Calculated properties

## Ge-doped monoclinic Hf0.5Zr0.5O2 (P21/c) with 6.25% of cation sites substituted, lattice-matched to the polar phase's (111) plane under +2% biaxial strain, own minimum-energy orientation, cation disorder from a single Hf15Zr15Ge2O64 SQS
r2SCAN+rVV10 results
effective coordination number of oxygen: 3.3
d_mean(O), bond length: 2.110 Å